First-principles data

1. a-InGaZnO₄ (cooling rate 3 K/ps), In atom (bonded to 5 O; 3.68 Å from the defect) at interstitial H (charge -1; as H on metal; nearest metals Ga at 1.6 Å, Zn at 2.0 Å, Zn at 2.4 Å, Ga at 3.1 Å and Zn at 3.1 Å): DFT-r2SCAN (remark: such values missed their lab check, which had only other elements; a learned potential made the glass; usually not the lowest form at this charge) ¹¹⁵In C_Q -275 MHz, asymmetry ηQ of the quadrupole coupling tensor 0.07